Y₂Pd₄In₃ (Cmce); DFT (r2SCAN); volume-specific absorption cross-section σ_abs/V of a small sphere in H₂O (400–700 nm) 24 μm²/μm³; volume-specific absorption cross-section σ_abs/V of a small sphere in H₂O (700–1350 nm) 5.4 μm²/μm³
Ti₂VB₆ (P6/mmm); DFT (r2SCAN); volume-specific absorption cross-section σ_abs/V of a small sphere in H₂O (400–700 nm) 15 μm²/μm³; volume-specific absorption cross-section σ_abs/V of a small sphere in H₂O (700–1350 nm) 5.5 μm²/μm³
Ho₂AlSi₂ (Immm); DFT (r2SCAN); volume-specific absorption cross-section σ_abs/V of a small sphere in H₂O (400–700 nm) 12 μm²/μm³; volume-specific absorption cross-section σ_abs/V of a small sphere in H₂O (700–1350 nm) 4.7 μm²/μm³
NiPt₂Ag (R3m); DFT (r2SCAN); volume-specific absorption cross-section σ_abs/V of a small sphere in H₂O (400–700 nm) 18 μm²/μm³; volume-specific absorption cross-section σ_abs/V of a small sphere in H₂O (700–1350 nm) 3.7 μm²/μm³
Y₄NiZn (F-43m); DFT (r2SCAN); volume-specific absorption cross-section σ_abs/V of a small sphere in H₂O (400–700 nm) 17 μm²/μm³; volume-specific absorption cross-section σ_abs/V of a small sphere in H₂O (700–1350 nm) 5.7 μm²/μm³
CaZrCo₄P₄ (P4/mmm); DFT (r2SCAN); volume-specific absorption cross-section σ_abs/V of a small sphere in H₂O (400–700 nm) 16 μm²/μm³; volume-specific absorption cross-section σ_abs/V of a small sphere in H₂O (700–1350 nm) 5.9 μm²/μm³
HfZrAs (P-62m); DFT (r2SCAN); volume-specific absorption cross-section σ_abs/V of a small sphere in H₂O (400–700 nm) 17 μm²/μm³; volume-specific absorption cross-section σ_abs/V of a small sphere in H₂O (700–1350 nm) 3.3 μm²/μm³
LaIrP₂ (R-3m); DFT (r2SCAN); volume-specific absorption cross-section σ_abs/V of a small sphere in H₂O (400–700 nm) 10 μm²/μm³; volume-specific absorption cross-section σ_abs/V of a small sphere in H₂O (700–1350 nm) 2.9 μm²/μm³
Sc6SiP2S3 (C2/m); DFT (r2SCAN); volume-specific absorption cross-section σ_abs/V of a small sphere in H₂O (400–700 nm) 17 μm²/μm³; volume-specific absorption cross-section σ_abs/V of a small sphere in H₂O (700–1350 nm) 12 μm²/μm³
V₄ZnAl (P4/mmm); DFT (r2SCAN); volume-specific absorption cross-section σ_abs/V of a small sphere in H₂O (400–700 nm) 10 μm²/μm³; volume-specific absorption cross-section σ_abs/V of a small sphere in H₂O (700–1350 nm) 3.7 μm²/μm³
Ta₃Al₂ (P4₁32); DFT (r2SCAN); volume-specific absorption cross-section σ_abs/V of a small sphere in H₂O (400–700 nm) 11 μm²/μm³; volume-specific absorption cross-section σ_abs/V of a small sphere in H₂O (700–1350 nm) 3.6 μm²/μm³
La3Ni4Sn2 (C2/m); DFT (r2SCAN); volume-specific absorption cross-section σ_abs/V of a small sphere in H₂O (400–700 nm) 17 μm²/μm³; volume-specific absorption cross-section σ_abs/V of a small sphere in H₂O (700–1350 nm) 5.5 μm²/μm³
Sr₂Zn₂Si (C2/m); DFT (r2SCAN); volume-specific absorption cross-section σ_abs/V of a small sphere in H₂O (400–700 nm) 23 μm²/μm³; volume-specific absorption cross-section σ_abs/V of a small sphere in H₂O (700–1350 nm) 6.7 μm²/μm³
La₄Sn₅Ge₂ (P2/m); DFT (r2SCAN); volume-specific absorption cross-section σ_abs/V of a small sphere in H₂O (400–700 nm) 16 μm²/μm³; volume-specific absorption cross-section σ_abs/V of a small sphere in H₂O (700–1350 nm) 5.5 μm²/μm³
ZrAu (P4/mmm); DFT (r2SCAN); volume-specific absorption cross-section σ_abs/V of a small sphere in H₂O (400–700 nm) 26 μm²/μm³; volume-specific absorption cross-section σ_abs/V of a small sphere in H₂O (700–1350 nm) 5.0 μm²/μm³
Mo2Ni6Rh (C2/m); DFT (r2SCAN); volume-specific absorption cross-section σ_abs/V of a small sphere in H₂O (400–700 nm) 7.0 μm²/μm³; volume-specific absorption cross-section σ_abs/V of a small sphere in H₂O (700–1350 nm) 2.3 μm²/μm³
HfZr5Ru4 (P4/mmm); DFT (r2SCAN); volume-specific absorption cross-section σ_abs/V of a small sphere in H₂O (400–700 nm) 11 μm²/μm³; volume-specific absorption cross-section σ_abs/V of a small sphere in H₂O (700–1350 nm) 4.7 μm²/μm³
YTi2Nb (P4/mmm); DFT (r2SCAN); volume-specific absorption cross-section σ_abs/V of a small sphere in H₂O (400–700 nm) 13 μm²/μm³; volume-specific absorption cross-section σ_abs/V of a small sphere in H₂O (700–1350 nm) 5.3 μm²/μm³
Sr₃Ni₄Ge₄ (I-43m); DFT (r2SCAN); volume-specific absorption cross-section σ_abs/V of a small sphere in H₂O (400–700 nm) 21 μm²/μm³; volume-specific absorption cross-section σ_abs/V of a small sphere in H₂O (700–1350 nm) 5.3 μm²/μm³
PrRu4As12 (Im-3); DFT (r2SCAN); volume-specific absorption cross-section σ_abs/V of a small sphere in H₂O (400–700 nm) 6.1 μm²/μm³; volume-specific absorption cross-section σ_abs/V of a small sphere in H₂O (700–1350 nm) 1.8 μm²/μm³
AgAl₅ (Pmmm); DFT (r2SCAN); volume-specific absorption cross-section σ_abs/V of a small sphere in H₂O (400–700 nm) 5.0 μm²/μm³; volume-specific absorption cross-section σ_abs/V of a small sphere in H₂O (700–1350 nm) 1.2 μm²/μm³
ZrTa₅C₅ (C2/m); DFT (r2SCAN); volume-specific absorption cross-section σ_abs/V of a small sphere in H₂O (400–700 nm) 14 μm²/μm³; volume-specific absorption cross-section σ_abs/V of a small sphere in H₂O (700–1350 nm) 5.8 μm²/μm³
Ca₄MgNb₃N₈ (R-3m); DFT (r2SCAN); volume-specific absorption cross-section σ_abs/V of a small sphere in H₂O (400–700 nm) 7.8 μm²/μm³; volume-specific absorption cross-section σ_abs/V of a small sphere in H₂O (700–1350 nm) 7.6 μm²/μm³
CrNi₂Zn (P4/mmm); DFT (r2SCAN); volume-specific absorption cross-section σ_abs/V of a small sphere in H₂O (400–700 nm) 12 μm²/μm³; volume-specific absorption cross-section σ_abs/V of a small sphere in H₂O (700–1350 nm) 2.5 μm²/μm³